Computed values

Ba2V5Sb5 in I4/m, No. 87
functional: r2SCAN
shear modulus: 17 GPa
Young's modulus: 44 GPa

Hf2CO2 in Pmn21, No. 31
functional: r2SCAN+rVV10
formation energy: -2.70 eV per atom

SrSn2Sb2As4 in P-3m1, No. 164
functional: r2SCAN
shear modulus: 30 GPa
Young's modulus: 73 GPa

Zr2SnO5 in Cmcm, No. 63
functional: r2SCAN+rVV10
V/N: 15.3 Å³ per atom

Ag2Zn2O5 in P21/c
functional: r2SCAN
magnetic moment per atom: 0.00 μB per atom

Fe3GaRh2O9 in P63/mcm
functional: r2SCAN+U
E(trial's own order) − E(lowest order found, collinear or not): 20.9 meV per magnetic atom
frozen-geometry noncollinear (NCL) energy gain: 23.9 meV per magnetic atom
angle between the closest noncollinear magnetic moments: 120 degrees
stabilisation energy of non-collinear magnetic order with respect to the lowest-energy collinear order: 20.9 meV per magnetic atom
energy gain of noncoplanar order over the lowest coplanar or collinear state: 0.0 meV per magnetic atom
energy of the FM state above the lowest magnetic order (collinear or noncollinear): 297 meV per magnetic atom

Be2Al3BO8 in P21/m
functional: r2SCAN
V/N: 7.7 Å³ per atom

PbNiO(BO3) in Pnma, No. 62
functional: r2SCANh
r²SCANh bandgap Eg: 1.07 eV
minimum direct gap minus fundamental gap from r2SCANh: 0.12 eV